First-principles data

We ran rev-vdW-DF2 on RuCpEt(CO)2 adsorbed on bare Cu(111) (molecular adsorption, coverage 1.14 nm⁻²) and found that its shortest bond from adsorbate C to surface Cu is 2.04 Å.